| crystal | space group | system | functional | remark | log10 of the vacancies per host atom needed to trap half of the O (100 °C) | log10 of the vacancies per host atom needed to trap half of the O (400 °C) | log10 of the vacancies per host atom needed to trap half of the O (800 °C) |
|---|---|---|---|---|---|---|---|
| AlNTi$_{2}$ | #194 | V_Al–O complex | DFT-r2SCAN | not checked against measurements | -10.6 | -6.3 | -4.3 |